Simulation summary

crystal & method & remark & harmonic free energy of adsorption at 10 Pa (200 °C) [eV] & harmonic free energy of adsorption at 10 Pa (300 °C) [eV] & harmonic free energy of adsorption at 10 Pa (400 °C) [eV] \\
\hline
cyclo-C(CH$_{3}$)CH$_{2}$CH$_{2}$CH$_{2}$CH adsorption structure on Ru(0001) & r²SCAN+rVV10//rev-vdW-DF2 & the same calculation in rev-vdW-DF2 missed its lab check on binding energies & -0.58 & -0.29 & 0.00 \\